Computed values

Compound; Symmetry; Method; Remark; Result
tetragonal MgIn2ZrN4 (magnesium indium zirconium nitride); I-42m; r2SCAN+D3(BJ)-ATM; without LO-TO splitting; highest Γ-point phonon frequency 694 cm^-1
tetragonal intermetallic La4Au3Li; P4/mmm; r2SCAN meta-GGA; -; wavenumber of the lowest-lying optical phonon at the Brillouin zone centre (negative if imaginary) 24.20 cm^-1
Ga4AlP3NSb; Cm; GGA-PBEsol; doubtful: the cell and its end members may not have kept one structure; Ga4AlP4Sb–Ga4AlN4Sb mixing energy (Imm2 endmembers as reference) 44.64 meV/atom
trigonal Ga2In4Sb5As; P3m1; r2SCAN meta-GGA; -; formation energy from the elements -0.24 eV per atom
rhombohedral Ga3InP3Sb; R3m; GAM; -; volume 24.7 Å^3/atom
monoclinic Sc2In2GaN5 (scandium indium gallium nitride); C2/m; PET-OMat-S (machine-learned potential); -; formation energy from the elements -0.64 eV per atom
Mn2CdSi; P4/mmm; PBEsol+DMFT; -; "largest paramagnetic-state d-shell local moment at long times 2.217 μ_B; max. instantaneous d moment 2.742 μ_B"
orthorhombic LaRu2RhB2 (lanthanum ruthenium rhodium boride); Cmmm; revTPSS; doubtful: it includes the strain energy of another functional's geometry; formation energy from the elements -0.53 eV per atom